DFT results

According to r²SCAN+rVV10//rev-vdW-DF2, the reaction HCOOH* → HCO* + OH* on Ru(0001) precovered with 1.3 cod per nm² (1.59 nm² cell, cod: 1,5-cyclooctadiene) (remark: the same calculation in rev-vdW-DF2 missed its lab check on clean surfaces' barriers; the clean surface's cell may differ in width) has an energy of the transition state less that on the clean surface, both relative to the gas of 0.04 eV.